Simulation summary

1. bare Ge(100), with buckled dimers (p(2×2)), surface Ge atom (bonded to 3 Ge, and to Zr of the adsorbate; 0.4 Å below the adsorbate-free surface's top heavy atom) beside the adsorbed product of the step ZrCp(NMe2)3 → Zr(C5H5)(NMe2)2* + NMe2*, coverage 0.78 per nm²: r2SCAN+rVV10 (remark: the product may have lower forms) Ge-Ge bond length (min) 2.46 angstrom, upper end of the Ge–Ge bond-length range 2.50 angstrom, Ge(surface)-Zr(adsorbate) bond distance 2.71 angstrom